Computed values

| compound | case | method | remark | smallest bond length d(Si–Si) [Å] | largest bond length d(Si–Si) [Å] | r(Si_surf–I_ads) [Å] |
|---|---|---|---|---|---|---|
| bare Si(100), with buckled dimers (p(2×2)) | surface Si atom (bonded to 3 Si, and to I of the adsorbate; 0.5 Å below the adsorbate-free surface's top heavy atom) beside intact adsorbed SiI4, coverage 0.85 per nm² | r2SCAN+rVV10 | at best metastable, as a reacted form is lower | 2.35 | 2.40 | 2.75 |